DFT results

- HfCuGaAl [Pmmm]: PBEsol Voigt-Reuss-Hill Poisson ratio ν_VRH 0.250, isotropic aggregate VP 5.028 km s⁻¹, speed of sound (shear waves, polycrystal) 2.902 km s⁻¹, Debye temperature from elastic constants 384.9 K
- La2MnO2 [I4/mmm]: PET-OMat-S (machine-learned potential) (remark: not the ground state; doubtful: it relaxed to a cell whose proportions differ from the given one's by over 8%) mean atomic volume 25 Å³/atom
- Ga6AlAsSb6 [Imm2], -0.5% uniaxial strain along [100]: PBEsol E_strained − E_unstrained 0.187 meV/atom, stress along the uniaxial loading direction (positive for tension) -0.433 GPa
- Cd3ZnSe4 [P-43m]: PET-MAD-S 1.6 (machine-learned potential) mean atomic volume 27 Å³/atom
- hexagonal Ni3In, -2.4% strain along the [1-100] axis, no transverse cell relaxation: PBEsol N(E) within ~0.2 eV of EF 1.123 states/eV per atom, spin polarisation of the electronic states near the Fermi level -37.08 %, largest local magnetic moment (spin contribution) 0.183 μ_B, E_strained − E_unstrained 6.067 meV/atom, stress along the uniaxial loading direction (positive for tension) -6.637 GPa
- BeZnPbTe3 [Cc]: PBEsol bulk modulus B0 34 GPa
- YScF6 [Fm-3m]: HSE06 calculated smallest direct gap 9.324 eV
- CeCuOSe [P4/nmm]: HSE06 (remark: doubtful) calculated band gap 2.3 eV
- beta-Be3N2: r²SCAN+D4 static dielectric constant ε0 17
- In3GaP3As [Amm2]: TASK calculated band gap 1.4 eV
- Ti2Sn [P63/mmc], -1.5% (0001) biaxial strain: HSE06 E_strained − E_unstrained 8.792 meV/atom, direction-averaged in-plane stress σip (positive for tension) -5.352 GPa
- CsLiCdSe2 [I-4m2], using the CsLiCdS2 cell parameters: r2SCAN mean NN distance 2.829 Å, mean Se-site bond distance (CN = 4) 2.627 Å
- Lu2Cl3I3 [P-6]: r2SCAN bulk modulus B0 10 GPa
- zinc blende CdTe, under an applied pressure of 3 GPa: PBEsol Voigt-Reuss-Hill Poisson ratio ν_VRH 0.394, isotropic aggregate VP 3.418 km s⁻¹, speed of sound (shear waves, polycrystal) 1.430 km s⁻¹, Debye temperature from elastic constants 151.5 K [experiment: CdTe (sphalerite, F-43m) at ambient pressure: Debye temperature 158 K (best fit to thermal property data); CdTe (zincblende, F-43m) at ambient pressure: Poisson's ratio 0.41, longitudinal speed of sound 3.35 km/s, transverse speed of sound 1.7 km/s (300 K)]
- Ba2CaGeTe4 [P2/m], on the lattice of Ba2CaSnTe4: r2SCAN (remark: without LO-TO splitting) highest-frequency Γ mode without LO–TO splitting 169 cm^-1
- Ti6Mn3TlIn2 [Cmmm]: PBEsol (remark: doubtful: it relaxed to a cell whose proportions differ from the given one's by over 8%) bulk modulus B0 131 GPa
- Ba2SiO4 [Fddd]: r2SCAN lowest optical phonon frequency at Γ (imaginary shown as negative) 31.60 cm^-1, mean clamped-ion dielectric constant 3.129, long-wavelength index of refraction (isotropic average) 1.769 [experiment: Ba2SiO4 (Pnma): refractive index 1.83 (at 589 nm, greatest principal value)]
- HgPb2Cl4 [C2/m], using the HgPb2Br4 cell parameters: rSCAN calculated band gap 2.5 eV
- Sc5GaN6 [Pmmm]: TPSSh calculated smallest direct gap 0.977 eV
- Li2Ca2PAs [P-6m2]: MACE-MPA-0 (machine-learned potential) bulk modulus B0 47 GPa
- NbO [R-3m]: PBEsol N(E) within ~0.2 eV of EF 0.455 states/eV per atom, ⟨vF⟩ 7.431 10⁵ m/s, arithmetic mean of the Voigt and Reuss shear moduli 147.6 GPa, VRH Young's modulus 375.5 GPa, elastic tensor component C11 476.1 GPa, elastic tensor component C12 243.5 GPa
- GeSn2Se2Te [P3m1]: optB86b-vdW (remark: doubtful) hole effective mass (harmonic mean over directions) 0.272 m0
- MgHgZnSSe2 [Cc]: PET-OMat-S+D3(BJ) (machine-learned potential) arithmetic mean of the Voigt and Reuss shear moduli 17.92 GPa, VRH Young's modulus 48.52 GPa, maximum phonon frequency at Γ (simulation cell) 350.6 cm^-1, mixing energy relative to Mg2ZnSSe2 and Hg2ZnSSe2 in the Imm2 structure 1.812 meV/atom, Voigt-Reuss-Hill Poisson ratio ν_VRH 0.354, isotropic aggregate VP 3.829 km s⁻¹
- IrAl5 [I4/mcm]: r²SCAN+rVV10 N(E) within ~0.4 eV of EF 0.267 states/eV per atom